Simulation summary

crystal	space group	theory	remark	alloy formation enthalpy from the Pm3̄m parent compounds LuB₆ and LaB₆ [meV atom⁻¹]
LuLaB₁₂	Fm3̄m, no. 225	optB86b-vdW	doubtful: it includes the strain energy of another functional's geometry	3.363